| compound | case | functional | remark | infrared intensity per cell for polarization perpendicular to the surface [km/mol] |
|---|---|---|---|---|
| α-cristobalite SiO2(101) surface with 4.9 single silanol groups per nm² | band of the antisymmetric Si-O stretch of O bonded to two Si (one mode per cell) at the reacting site before the step O-SiMe3* + SiCl4 → O-SiCl3* + SiMe3Cl (earlier: SiMe3(NMe2) binds at O-H and loses NMe2 as HNMe2), computational cell 1.6 nm² in area | r²SCAN+rVV10 | not checked against measurements | 350 |